Calculations on a surface W atom (bonded to H and 10 W; level with the adsorbate-free surface's top heavy atom; one of 2 alike) beside reacted SiHMe3 (split into C3H9Si (on W) and H (on W)) on clean W(110) (coverage = 0.88/nm2) with r2SCAN+rVV10 (remark: other products may be lower) yield a W-H bond distance of 2.02 Å, a min. W-W bond distance of 2.69 Å and a largest bond length d(W–W) of 3.17 Å.